Computed values

Formula & Case & Theory & Remark & Thermochemical threshold energy at 0 K [eV] \\
\hline
gas-phase dissociative electron attachment e⁻ + Mo(NtBu)2(NH2)2 → Mo(NtBu)2(NH2)⁻ + NH2 & - & ωB97M-V//ωB97X-D3(BJ) & not checked against measurements & 2.32 \\
gas-phase dissociative ionization e⁻ + Mo(MeCp)2 → Mo(MeCp)⁺ + MeCp + 2 e⁻ & - & ωB97M-V//ωB97X-D3(BJ) & not checked against measurements & 11.04 \\
the gas-phase dissociative ionization e⁻ + tBu-amd → (CH3)3CNCNC(CH3)3 + CH3⁺ + 2 e⁻ & parent molecule: the neutral radical of the N,N'-di-tert-butylacetamidinato ligand & r2SCAN-D4//ωB97X-D3(BJ) & not checked against measurements & 10.65 \\
gas-phase electron-impact dissociative ionization Al(SiH3)Cl + e⁻ → SiH3⁺ + AlCl + 2e⁻ & - & PBE0-D3(BJ)//ωB97X-D3(BJ) & not checked against measurements & 9.39 \\